Computed values

AuNiSn$_{2}$ (P-3m1) | PET-OMat-S (machine-learned potential) | average volume per atom 20.2 Å^3/atom
Cs$_{2}$AuInBr$_{6}$ (I4/mmm), fixed Cs$_{2}$AgInBr$_{6}$ cell | DFT-HSE06 | calculated E$_{g}$ 0.93 eV